{"formula": "Zr2InGa2", "sg": "P4/mbm", "case": "neutral native Zr interstitial, 30-atom supercell, elemental reference states", "xc": "r²SCAN", "defect formation energy [eV]": 0.45}
{"formula": "Mg2Zn6S7Se", "sg": "Cm", "case": "neutral Mg vacancy (site 1 of 2), 32-atom cell, from the pure elements", "xc": "GGA-PBEsol", "remark": "doubtful", "defect formation energy [eV]": 5.38}